r2SCAN+rVV10 predicts that monoclinic LaSe₂ in P2₁/c, monoclinic has an average net Bader charge per La atom of 1.83 e and an average net Bader charge per Se atom of -0.92 e.
r²SCAN predicts that TiRhCuZn in I-4m2 has an average net Bader charge per Ti atom of 1.42 e, an average net Bader charge per Rh atom of -1.09 e, an average net Bader charge per Cu atom of -0.34 e and an average net Bader charge per Zn atom of 0.01 e.
r²SCAN gives cubic Pr₄MgCo in F4̄3m, cubic an average net Bader charge per Pr atom of 0.62 e, an average net Bader charge per Mg atom of -0.61 e and an average net Bader charge per Co atom of -1.74 e.
r²SCAN predicts that cubic SrPdAu₄ in F4̄3m, cubic has an average net Bader charge per Sr atom of 1.45 e, an average net Bader charge per Pd atom of -0.25 e and an average net Bader charge per Au atom of -0.30 e.
r2SCAN+rVV10 gives monoclinic C₁₂H₂₀O₂ in P2₁, monoclinic an average net Bader charge per C atom of 0.07 e, an average net Bader charge per H atom of 0.08 e and an average net Bader charge per O atom of -1.19 e.
r²SCAN predicts that monoclinic Cu₃MnSe₂S₂ in C2, monoclinic has an average net Bader charge per Cu atom of 0.58 e, an average net Bader charge per Mn atom of 1.16 e, an average net Bader charge per Se atom of -0.63 e and an average net Bader charge per S atom of -0.82 e.
r²SCAN gives tetragonal Nb₆FeNi in I4/mmm, tetragonal an average net Bader charge per Nb atom of 0.27 e, an average net Bader charge per Fe atom of -0.67 e and an average net Bader charge per Ni atom of -0.97 e.
r²SCAN predicts that rhombohedral Cu₆Zn₈Al in R3̄, rhombohedral has an average net Bader charge per Cu atom of -0.51 e, an average net Bader charge per Zn atom of 0.19 e and an average net Bader charge per Al atom of 1.56 e.
r2SCAN+U+rVV10 gives Co3Si2O5(OH)4 in P31m an average net Bader charge per Co atom of 1.44 e, an average net Bader charge per H atom of 0.58 e, an average net Bader charge per Si atom of 3.33 e and an average net Bader charge per O atom of -1.48 e.
r²SCAN predicts that FrPd2F5 in Imma has an average net Bader charge per Fr atom of 0.96 e, an average net Bader charge per Pd atom of 1.21 e and an average net Bader charge per F atom of -0.68 e.
r2SCAN+rVV10 predicts that rhombohedral Cs₃RbK₄I₈ in R3̄m, rhombohedral has an average net Bader charge per Cs atom of 0.80 e, an average net Bader charge per Rb atom of 0.83 e, an average net Bader charge per K atom of 0.83 e and an average net Bader charge per I atom of -0.82 e.
r²SCAN predicts that rhombohedral YSc₂Pd₄In in R3̄m, rhombohedral has an average net Bader charge per Y atom of 1.68 e, an average net Bader charge per Sc atom of 1.61 e, an average net Bader charge per Pd atom of -1.29 e and an average net Bader charge per In atom of 0.27 e.